| Compound | Space group | Case | Functional | Remark | Result | lab value |
|---|---|---|---|---|---|---|
| Al₃B₂As₅ | I4̄m2, tetragonal | Va_B⁰, 50-atom cell, chemical potentials of the pure elements | TM | doubtful: it includes the strain energy of another functional's geometry | defect formation energy 1.16 eV | - |
| D03 Fe₃Al | - | Li_Fe (next to 8 Fe), 1 of 24 replaced | DFT (PBEsol) | - | density of states within about 0.4 eV of the Fermi level 1.001 states/eV per atom; spin polarisation near the Fermi level -30.57 %; net spin moment of the cell 44.22 μB; largest spin moment on one atom 2.377 μB | - |
| Y₂RhZn₆ | P3̄m1, trigonal | (112̄0) surface plane, 8.4 Å thin film | SevenNet-0 (machine-learned potential) | - | surface energy 1.05 J/m² | - |
| Ir2RhAl8 | Immm | (001) surface, 17.1 Å film | r2SCAN+SOC | - | density of states within about 0.2 eV of the Fermi level 0.304 states/eV per atom | - |
| chalcopyrite CuBS₂ | - | Ni_Cu, 1 of 8 replaced | AM05+U+SOC | - | net spin moment of the cell 0.997 μB; largest spin moment on one atom 0.902 μB; largest orbital moment on one atom, in size 0.238 μB | - |
| rhombohedral Sb₂Te₃ | - | Hg_Sb, 1 of 14 replaced | hybrid DFT (HSE06) | - | computed gap between filled and empty levels 0.000 eV | - |
| SbGaS₂Te | Cc, monoclinic | - | N12 | doubtful: it includes the strain energy of another functional's geometry | energy of formation -0.33 eV per atom | - |
| L21 TiCu₂In | - | - | DFT (r2SCAN) | - | density of states within about 0.4 eV of the Fermi level 0.471 states/eV per atom | - |
| RuPt₉Pd₂ | P4/mmm, tetragonal | Au_Pt (site 1 of 4), 1 of 18 replaced | DFT (r2SCAN) | - | substitution energy 0.66 eV | - |
| K₄H₃Cl | Cmmm, orthorhombic | - | DFT-LDA | - | computed widest gap near the Fermi level 3.255 eV; computed gap between filled and empty levels 3.255 eV | - |
| Cr2Ti4TaNbN8 | C2/m | - | DFT (PBEsol) | - | volume 9.4 Å³ per atom | - |
| Ge₈Si₅C₃ | Cm, monoclinic | As_Si (site 1 of 5), 1 of 15 replaced | DFT (PBEsol) | - | density of states within about 0.4 eV of the Fermi level 0.197 states/eV per atom | - |
| ordered Hf₀.₂Ti₀.₈C | I4/m, tetragonal | - | r2SCAN+D3(BJ)+SOC | - | density of states within about 0.2 eV of the Fermi level 0.128 states/eV per atom | - |
| Mn3Fe6Co4Ni2 | P-1 | - | DFT (PBEsol) | doubtful | net moment 0.80 μB per atom | - |
| ordered BiOBr₀.₅I₀.₅ | - | Bi_I⁰ in a sheet, periodic cell with 24 atoms | DFT (r2SCAN) | doubtful | work function 5.71 eV | - |
| Ba₂YOsO₆ | Fm3̄m, cubic | Hf_Y, 1 of 4 replaced | mBEEF | not the ground state; doubtful: differences from other cells or methods may come from unequal k-meshes, smearings or other settings | largest spin moment on one atom 2.072 μB | - |
| RbCuO2 | Cmcm | (100) surface, 4.9 Å film | DFT (r2SCAN) | - | ionization potential 3.08 eV | - |
| Sc₂Ga₃AlN₆ | P2/m, monoclinic | - | DFT (PBEsol) | doubtful: it relaxed to a cell whose proportions differ from the given one's by over 8% | computed widest gap near the Fermi level 0.406 eV; computed gap between filled and empty levels 0.406 eV | - |
| Th₂S₂SeH₂ | - | Bi_Se in a sheet, 1 of 4 replaced | rMS-RPBEl | doubtful: it includes the strain energy of another functional's geometry | substitution energy 3.67 eV | - |
| Ti₇MoC₄ | R3m, rhombohedral | Va_C⁰ (next to 6 Ti), 24-atom cell, chemical potentials of the pure elements | hybrid DFT (HSE06) | doubtful: it includes the strain energy of another functional's geometry | defect formation energy 3.15 eV | - |
| Mn4Fe8CoNi | C2 | - | DFT (r2SCAN) | - | mean distance from Co to its 12 nearest neighbours 2.608 Å; mean distance from Ni to its 12 nearest neighbours 2.603 Å | - |
| Ta₈Cr | I4/mmm, tetragonal | (110) surface plane, 20.6 Å thin film | hybrid DFT (HSE06) | - | density of states within about 0.2 eV of the Fermi level 0.990 states/eV per atom | - |
| ZrRhCuSi₂ | I4̄m2, tetragonal | (100) surface plane, 3.7 Å thin film | PET-MAD-S 1.6 (machine-learned potential) | - | surface energy 2.06 J/m² | - |
| MoGa3 | P42/mnm | Al substituting for Ga (3-fold site), 1 in 24 | DFT (PBEsol) | - | substitution energy 0.07 eV | - |
| NiS₆F₂ | C2/m, monoclinic | O_F, 1 of 8 replaced | rVV10 | - | net spin moment of the cell 1 μB; largest spin moment on one atom 0.483 μB | - |
| RbGeH₃ | P2₁/m, monoclinic | - | DFT (r2SCAN) | - | bulk modulus 12 GPa | - |
| TaW₃S₂Se₆ | Pm, monoclinic | W_Se⁰ (site 5 of 6), 24-atom cell, chemical potentials of the pure elements | DFT (r2SCAN) | doubtful: it includes the strain energy of another functional's geometry | defect formation energy 5.63 eV | - |
| MnAlSi | Pnma, orthorhombic | Va_Al⁰, periodic cell with 24 atoms | DFT (r2SCAN) | doubtful | mean outward shift of the defect site's first shell of neighbours -0.054 Å; largest shift of a host atom 0.269 Å | - |
| VCr₅ | Cmmm, orthorhombic | (010) surface plane, 18.0 Å thin film | DFT (r2SCAN) | - | surface energy 3.56 J/m² | - |
| delafossite AgInO₂ | - | Lu_In, 1 of 7 replaced | DFT (r2SCAN) | - | computed widest gap near the Fermi level 0.998 eV; computed gap between filled and empty levels 0.998 eV | undoped AgInO2 (α, delafossite, R-3m): band gap = 1.92 eV |
| Hf₂NbMoC₄ | R3m, rhombohedral | - | r2SCAN-L | - | density of states within about 0.2 eV of the Fermi level 0.324 states/eV per atom | - |
| In₈Sn | I4/mmm, tetragonal | (110) surface plane, 13.6 Å thin film | DFT (r2SCAN) | - | work function 4.10 eV | - |